We ran DFT-r2SCAN on tetragonal cesium potassium sodium selenide (CsKNa₂Se₂) (P4mm) and found that its orientationally averaged effective hole mass (harmonic average) is 1.228 m₀.
When lead replacing titanium (Pb(Ti)) in A15 Ti₃Au (substituted fraction x = 1/24) is calculated with optB88-vdW (remark: doubtful: it includes the strain energy of another functional's geometry), the substitutional energy is 1.39 eV.
When the (010) surface of Ga5P3As2 (Cm) (5.9 Å film) is calculated with DFT-r2SCAN, the ionisation energy is 5.49 eV.
When manganese replacing copper (Mn(Cu)) in orthorhombic intermetallic Mg₄La₂PtCu (Amm2) (substituted fraction x = 1/4) is calculated with DFT-r2SCAN, the a is 8.293 Å, the unit-cell edge length b is 4.339 Å, the c is 10.40 Å, the average bond length at the dopant site (9 nearest neighbors) is 2.859 Å and the change in average atomic volume is -0.176 %.
We ran DFT-PBEsol on a neutral Ba-on-In antisite in Ba2OsInO6 (Fm-3m) (40-atom cell, from the pure elements) (remark: not the ground state) and found that its ΔE_f is 0.13 eV.
We ran DFT-PBEsol on TaSiC2 (P-4m2) and found that its D(E) averaged from about 0.4 eV below to about 0.4 eV above E_F is 0.277 states/eV per atom.
We ran AM05 on orthorhombic intermetallic TiMoNi₂Al₄ (Pmm2) and found that its D(E) averaged from about 0.4 eV below to about 0.4 eV above E_F is 0.678 states/eV per atom.
When a 2D form of monoclinic TaOI₂ (C2/m) (N = 2 layers) is calculated with HISS, the electron affinity (EA) is 3.74 eV.
We ran optB88-vdW on a neutral palladium-site vacancy (V(Pd)) in cubic intermetallic Sc₂PdAg (Fm-3m) (32-atom cell, μ_i = μ_i(pure element)) (remark: doubtful: it includes the strain energy of another functional's geometry) and found that its ΔE_f is 2.66 eV.
When manganese replacing palladium (Mn(Pd)) in monoclinic palladium nickel telluride (Pd₂NiTe₄) (C2/m) (substituted fraction x = 1/8) is calculated with DFT-r2SCAN, the a is 12.99 Å, the unit-cell edge length b is 4.109 Å, the c is 6.973 Å, the average bond length at the dopant site (7 nearest neighbors) is 2.791 Å and the change in average atomic volume is 0.695 %.
We ran DFT-r2SCAN on CuPt-ordered InGaSb₂(11-20) surface (6.7-Å-thick slab) and found that its calculated minimum vertical band gap is 0.668 eV. When bulk Ga0.5In0.5Sb (alloy, F-43m) is measured, the band gap is 0.34 eV.
When a neutral palladium-site vacancy (V(Pd)) (11-fold site) in hexagonal intermetallic Pd₅AuIn₃ (P6₃/mcm) (periodic cell with 36 atoms) is calculated with vdW-DF-C09, the D(E) averaged from about 0.4 eV below to about 0.4 eV above E_F is 0.357 states/eV per atom.
When the (100) surface of Sr5Zn2 (C2/c) (9.1 Å film) is calculated with DFT-PBEsol, the work function Φ is 2.51 eV.
When rhombohedral InAl₄N₂P₃(11-20) surface (R3m) (5.5-Å-thick slab) is calculated with SG4, the electron affinity (EA) is 4.45 eV.
We ran DFT-PBEsol on tetragonal intermetallic FeBi₂ (I4/mcm) and found that its a is 6.892 Å, its c is 5.606 Å, its D_calc is 11.82 g/cm³, its average nearest-neighbor distance is 2.889 Å and its closest atom–atom distance is 2.803 Å.
We ran DFT-PBEsol on Ba2HfNbO6 (Fm-3m) and found that its bulk modulus B is 180 GPa.